DFT results

process ZnFCl(g) + e⁻ → ZnCl(g) + F⁺(g) + 2e⁻
functional: ωB97M-V//ωB97X-D3(BJ)
remark: not checked against measurements
thermochemical threshold energy at 0 K: 22.59 eV

gas-phase ion-pair formation e⁻ + SeCl(OEt) → Se(OEt)⁺ + Cl⁻ + e⁻
functional: PBE0-D3(BJ)//ωB97X-D3(BJ)
remark: not checked against measurements
thermochemical threshold energy at 0 K: 7.66 eV

electron-induced dipolar dissociation of gaseous GeF3(OH) into F⁻ and GeF2(OH)⁺
functional: CCSD(T)//ωB97X-D3(BJ)
remark: not checked against measurements
thermochemical threshold energy at 0 K: 11.29 eV

dissociative electron attachment to gas-phase InBr3 yielding InBr2⁻ + Br
functional: PBE0-D3(BJ)//ωB97X-D3(BJ)
remark: not checked against measurements
thermochemical threshold energy at 0 K: -0.10 eV

gas-phase electron-impact dissociative ionization e + HOF → OF⁺ + H + 2e
functional: ωB97M-V//ωB97X-D3(BJ)
remark: not checked against measurements
thermochemical threshold energy at 0 K: 16.82 eV

the gas-phase dissociative electron attachment e⁻ + InH(NEt2) → In(NEt2) + H⁻
functional: PBE0-D3(BJ)//ωB97X-D3(BJ)
remark: not checked against measurements
thermochemical threshold energy at 0 K: 0.43 eV

gas-phase ion-pair formation e⁻ + 4-CF3C6H4NH2 → C7H5F3N⁺ (SMILES [NH]c1ccc(C(F)(F)F)cc1) + H⁻ + e⁻, parent molecule: 4-(trifluoromethyl)aniline
functional: B2GP-PLYP-D3(BJ)//ωB97X-D3(BJ)
remark: not checked against measurements
thermochemical threshold energy at 0 K: 11.82 eV

gas-phase dissociative ionization e⁻ + AlEt → Al + C2H5⁺ + 2 e⁻
functional: CCSD(T)//ωB97X-D3(BJ)
remark: not checked against measurements
thermochemical threshold energy at 0 K: 10.86 eV

gas-phase ion-pair formation e⁻ + Ru(C2Me2)(CO)3 → Ru(CO)3⁻ + MeC≡CMe⁺ + e⁻, C2Me2: 2-butyne
functional: ωB97M-V//ωB97X-D3(BJ)
remark: not checked against measurements
thermochemical threshold energy at 0 K: 9.48 eV

process CCl3Br(g) + e⁻ → CCl2Br(g) + Cl⁺(g) + 2e⁻
functional: B2GP-PLYP-D3(BJ)//ωB97X-D3(BJ)
remark: this method's mean absolute error is over its lab check's limit
thermochemical threshold energy at 0 K: 15.70 eV

dissociative electron attachment to gas-phase TeBr2 yielding TeBr⁻ + Br
functional: ωB97M-V//ωB97X-D3(BJ)
remark: not checked against measurements
thermochemical threshold energy at 0 K: -0.39 eV

gas-phase dissociative electron attachment e⁻ + LaMeCl2 → LaCl2 + CH3⁻
functional: r²SCAN-D4//ωB97X-D3(BJ)
remark: not checked against measurements
thermochemical threshold energy at 0 K: 2.69 eV